First-principles data

rubidium yttrium fluoride (Rb3YF6) (I4/mmm)
functional: DFT-r2SCAN
energy above hull: 113 meV/atom
cohesive energy: 4.62 eV/atom
density: 3.25 g/cm³

Cr2Ti3Sb(PO4)6 (P1)
functional: r2SCAN+U
mean Bader charge (Cr): 1.58 e
mean Bader charge (Ti): 2.38 e
mean Bader charge (Sb): 2.19 e
mean Bader charge (P): 3.90 e
mean Bader charge (O): -1.49 e